Al2O3(0001) (α phase, clean surface), N atom (in C4H12NSi; bonded to 2 C and Si, and to Al of the surface) of reacted SiMe2(NMe2)2 (split into C4H12NSi (on Al and O) and C2H6N (on Al)), areal coverage of 0.73 per square nanometer by r²SCAN+rVV10 (remark: other products may be lower) -> r(N-C) 1.49 Å, r(N-Si) 1.88 Å, N–Al(surf) bond length 1.92 Å, vertical distance above the highest heavy atom of the adsorbate-free surface 2.1 Å
clean Mo(110) surface, N atom (in CH3N; bonded to C, and to 3 Mo of the surface) of the adsorbed product of the step NMe2* → NMe* + CH3* (earlier: NMe2 is adsorbed alone), areal coverage of 0.89 per square nanometer by r²SCAN+rVV10 (remark: the product may have lower forms) -> r(N-C) 1.47 Å, length of the shortest bond from nitrogen to surface molybdenum 2.08 Å, N-Mo bond length to surface (max) 2.11 Å, vertical distance above the highest heavy atom of the adsorbate-free surface 1.3 Å
4H-silicon carbide, N_i, +1 charge state in 4H, slightly distorted from Cs to C1 symmetry by PBEsol at r²SCAN's lattice -> N–C bond length at the defect 1.325 Å
amorphous InGaZnO4 surface at a coverage of 6.9 OH per nm², N atom (bonded to 2 C and Hf, and to Ga of the surface) of intact adsorbed Hf(NMe2)4, areal coverage of 0.86 per square nanometer by r²SCAN+rVV10 (remark: one small patch, and a learned potential made the glass; the surface is metastable, as it has a lower form) -> r(N-C) 1.47 Å, r(N-Hf) 2.26 Å, N–Ga(surf) bond length 1.99 Å, vertical distance above the highest heavy atom of the adsorbate-free surface 1.1 Å
clean W(110) surface, N atom (in C2H6N; bonded to 2 C, and to 2 W of the surface) of the adsorbed product of the step SiMe3(NMe2) → SiMe3* + NMe2*, areal coverage of 0.88 per square nanometer by r²SCAN+rVV10 (remark: the product may have lower forms) -> r(N-C) 1.47 Å, N–W(surf) bond length 2.21 Å, vertical distance above the highest heavy atom of the adsorbate-free surface 1.8 Å
β-Si3N4(0001) surface with 6.0 NH2 and 6.0 NH groups per nm², N atom (in C2H9N2Si; bonded to 2 C and Si) of the adsorbed product of the step N-SiH(NMe2)2* + NH3 → N-SiH(NH2)(NMe2)* + HNMe2 (earlier: SiH(NMe2)3 binds at N-H and loses NMe2 as HNMe2), areal coverage of 0.67 per square nanometer by r²SCAN+rVV10 (remark: the product may have lower forms) -> r(N-C) 1.45 Å, r(N-Si) 1.72 Å, vertical distance above the highest heavy atom of the adsorbate-free surface 2.7 Å
clean Ru(0001) surface, N atom (in C2H6N; bonded to 2 C, and to 2 Ru of the surface; one of 2 alike) of the adsorbed product of the step Ti(NMe2)3* → Ti(NMe2)2* + NMe2* (earlier: Ti(NMe2)4 dissociates at its bond to NMe2), areal coverage of 0.99 per square nanometer by r²SCAN+rVV10 (remark: the product may have lower forms) -> r(N-C) 1.46 Å, length of the shortest bond from nitrogen to surface ruthenium 2.12 Å, N-Ru bond length to surface (max) 2.15 Å, vertical distance above the highest heavy atom of the adsorbate-free surface 1.8 Å
silanol-terminated SiO2 (α-cristobalite, (101) face) with 4.9 single ≡Si–OH sites per nm², N atom (in C9H17HfN2; bonded to 2 C and Hf; accepting an H bond from O; one of 2 alike) of the adsorbed product of the step O-H* + HfCp(NMe2)3 → O-Hf(C5H5)(NMe2)2* + HNMe2, areal coverage of 0.61 per square nanometer by r²SCAN+rVV10 (remark: the product may have lower forms) -> r(N-C) 1.46 Å, r(N-Hf) 2.10 Å, acceptor···H separation in the H bond accepted from O–H 1.66 Å, vertical distance above the highest heavy atom of the adsorbate-free surface 2.0 Å
hydroxylated m-HfO2(-111) with terminal and bridging OH coverages of 2.3 and 2.3 nm⁻², N atom (in C10H31N5Ta; bonded to 2 C and Ta; one of 4 alike) of reacted Ta(NMe2)5 (turned into C10H31N5Ta (with H from the slab, on Hf and O)), areal coverage of 0.76 per square nanometer by r²SCAN+rVV10 (remark: other products may be lower) -> r(N-C) 1.45 Å, r(N-Ta) 2.06 Å, vertical distance above the highest heavy atom of the adsorbate-free surface 2.4 Å
clean (010)-oriented NiSi surface (Pnma convention, b shorter than a and c), N atom (bonded to 2 C and Si, and to Si of the surface) of intact adsorbed SiH3(NiPr2), areal coverage of 0.89 per square nanometer by r²SCAN+rVV10 (remark: the thin slab distorts; the surface is metastable, as it has a lower form) -> r(N-C) 1.52 Å, r(N-Si) 1.84 Å, N–Si(surf) bond length 2.17 Å, vertical distance above the highest heavy atom of the adsorbate-free surface 2.3 Å
unpassivated silicon (100) in the p(2×2) tilted-dimer structure, N atom (in C3H8N; bonded to 2 C, and to Si of the surface) of the adsorbed product of the step Hf(NEtMe)4 → Hf(NEtMe)3* + NEtMe*, areal coverage of 0.85 per square nanometer by r²SCAN+rVV10 (remark: the product may have lower forms) -> r(N-C) 1.45 Å, N–Si(surf) bond length 1.74 Å, vertical distance above the highest heavy atom of the adsorbate-free surface 1.4 Å
uncovered (111) face of CoSi2 with a terminal silicon–cobalt–silicon trilayer, N atom (bonded to 2 C and Si, and to Si of the surface; one of 2 alike) of intact adsorbed SiH2(NMe2)2, areal coverage of 0.91 per square nanometer by r²SCAN+rVV10 (remark: partly dissociated, with a bond stretched by over 18%) -> r(N-C) 1.47 Å, r(N-Si) 2.05 Å, N–Si(surf) bond length 1.85 Å, vertical distance above the highest heavy atom of the adsorbate-free surface 1.9 Å
bare (001) surface of C54-TiSi2, N atom (bonded to 3 C, and to Ti of the surface) of intact adsorbed NMe3, areal coverage of 0.64 per square nanometer by r²SCAN+rVV10 (remark: the thin slab distorts; the surface is metastable, as it has a lower form) -> r(N-C) 1.48 Å, N–Ti(surf) bond length 2.40 Å, vertical distance above the highest heavy atom of the adsorbate-free surface 2.5 Å
gaseous tetrakis(ethylmethylamido)zirconium (Zr(NEtMe)4), N atom (bonded to 2 C and Zr; one of 4 alike), molecule in vacuo by r²SCAN+rVV10 -> r(N-C) 1.45 Å, r(N-Zr) 2.05 Å
gaseous tris(diethylamido)gallium (Ga(NEt2)3), N atom (bonded to 2 C and Ga; one of 3 alike), isolated molecule by r²SCAN+rVV10 -> r(N-C) 1.45 Å, r(N-Ga) 1.83 Å